Simulation summary

Task: estimate the HSE06 hybrid DFT result for LiGeNO [Pmmn].
Answer: calculated minimum direct band gap 3.346 eV

Task: estimate the HSE12s result for Ca2Ag2STeF2 [P4mm].
Answer: calculated minimum direct band gap 1.792 eV

Task: estimate the HSEsol result for rock-salt zinc(II) oxide ([111] axis strained by -1.5%, remaining dimensions unchanged).
Answer: calculated minimum direct band gap 3.917 eV
In the lab, unstrained ZnO (wurtzite, P63mc) shows a band gap of 3.37 eV.

Task: estimate the r2SCAN meta-GGA result for Pb3SnTi2O9 (lead tin titanium oxide) [Pm].
Answer: calculated minimum direct band gap 2.561 eV

Task: estimate the HSE06 hybrid DFT result for RhSbS [Pmn21] (uniaxial strain ∥ [100]: -1.5%) (remark: doubtful).
Answer: calculated minimum direct band gap 1.523 eV

Q: What does DD-r2SCANH give for InPS2Se2 [P1]?
A: The calculated minimum direct band gap is 3.395 eV.

Q: What does r2SCAN meta-GGA give for ordered Ba0.5Ca0.5Cu2O3 [P21/m]?
A: The calculated minimum direct band gap is 0.383 eV.

Task: estimate the HSE06 hybrid DFT result for magnesium orthogermanate [I-42d] (-1.5% (001) biaxial strain).
Answer: calculated minimum direct band gap 5.191 eV, total energy per atom referenced to zero strain 2.310 meV/atom and average in-plane stress (tensile positive) -1.890 GPa
When Mg2GeO4 (spinel, Fd-3m) is measured, the optical gap is 5.1 eV (film, spectroscopic ellipsometry).

Task: estimate the rVV10 result for C2H6Cl5TaTe [Cmc21] (pressure: 2 GPa).
Answer: calculated minimum direct band gap 1.560 eV

Task: estimate the GW (G₀W₀@r2SCAN) result for CuSnCl3 (copper tin chloride) [Pm].
Answer: calculated minimum direct band gap 2.981 eV

Task: estimate the CAM-B3LYP result for CdAuF5 [P-1] (-2.25% biaxial strain in the (001) plane).
Answer: calculated minimum direct band gap 7.884 eV

Task: estimate the DD-r2SCANH result for wurtzite cadmium(II) sulfide [P63mc] ([1-100] axis strained by +1%, remaining dimensions unchanged).
Answer: calculated minimum direct band gap 2.508 eV
Measurements on unstrained CdS (P63mc) find a band gap of 2.4 eV (295 K).

Task: estimate the WC result for ordered In0.5Al0.5BP2 [I-42m].
Answer: calculated minimum direct band gap 0.586 eV

Task: estimate the rSCAN result for AlSBr [R3m].
Answer: calculated minimum direct band gap 3.009 eV

Q: What does HSE06 hybrid DFT give for ZnAl4Sb4Te [R3m]?
A: The calculated minimum direct band gap is 1.876 eV.

Task: estimate the DFT (PBEsol) result for YAlO2S [P4mm].
Answer: calculated minimum direct band gap 3.408 eV

Q: What does HSE06+D3 give for krypton [Fm-3m] (+3% biaxial strain in (111), no Poisson relaxation)?
A: The calculated minimum direct band gap is 8.611 eV and the hole eff. mass (directional harmonic avg.) is 3.008 m0.
When unstrained Kr (solid, Fm-3m) is measured, the band gap is 11.61 eV.

Task: estimate the mTASK result for Fr2NiF6 (francium nickel fluoride) [Fm-3m].
Answer: calculated minimum direct band gap 2.904 eV

Task: estimate the GW (G₀W₀@HSE06) result for ordered Mg0.5Cd0.25Zn0.25Te [Cm].
Answer: calculated minimum direct band gap 2.932 eV

Q: What does r2SCAN+D3(BJ) give for LiYBr4 (lithium yttrium bromide) [P2/m] (uniaxial strain ∥ [010]: +1%)?
A: The calculated minimum direct band gap is 3.449 eV.

Q: What does HSE06 hybrid DFT give for Hg3STe2 [P1]?
A: The calculated minimum direct band gap is 1.149 eV.

Task: estimate the DFT (PBEsol) result for CsMg3CdBi3 [Pmm2].
Answer: calculated minimum direct band gap 0.371 eV

Task: estimate the HSE06 hybrid DFT result for Ag2ZnGeSe4 [Pmn21].
Answer: calculated minimum direct band gap 1.011 eV

Task: estimate the r2SCAN meta-GGA result for Na3GaI4 [I4/mmm] (+3% uniaxial strain along [110], other dimensions held).
Answer: calculated minimum direct band gap 2.419 eV

Task: estimate the PBE0@PBE result for KH2PO3S [Cm].
Answer: calculated minimum direct band gap 6.825 eV

Task: estimate the HSE06+D3 result for C16H10ZnN4O2 [P-1].
Answer: calculated minimum direct band gap 3.508 eV

Task: estimate the DD-r2SCANH result for CO2 [Pbcn] (at 8 GPa).
Answer: calculated minimum direct band gap 11.57 eV

Q: What does HSE06 hybrid DFT give for SrCaPt2O6 [C2/m]?
A: The calculated minimum direct band gap is 2.987 eV.

Task: estimate the AM05 result for Pb2Zn3S2Se3 [Imm2].
Answer: calculated minimum direct band gap 1.038 eV

Task: estimate the GW (G₀W₀@r2SCAN) result for Ag2ZnGeS2Se2 [Fmm2] (in the Ag2CdGeS2Se2 lattice).
Answer: calculated minimum direct band gap 0.904 eV

Task: estimate the HSE06 hybrid DFT result for ordered Mg0.75Zn0.25S0.25Te0.75 [R3m].
Answer: calculated minimum direct band gap 2.293 eV, hole eff. mass (directional harmonic avg.) 0.386 m0 and median of the energy distribution of optical transitions 5.931 eV

Task: estimate the HSE06+D3(BJ) result for arsenic(III) selenide [Pnma].
Answer: calculated minimum direct band gap 1.364 eV
Experimentally, As2Se3 (phase not stated) has a smallest direct gap of 2.0 eV (single crystal, 300 K, optical absorption).